CrFeCa6N6 (R3, No. 146) / r²SCAN / bulk modulus 83 GPa
AlGaCu (F-43m, No. 216) / r²SCAN / bulk modulus 106 GPa